Computed values

[optB86b-vdW on r2SCAN geometries] Ti2AlC (space group P6_3/mmc), vacancy-mediated Nb diffusion, occupying the Al lattice site, associated with a missing Al atom (remark: not checked against measurements): solute–vacancy binding energy (positive = attractive) = 0.07 eV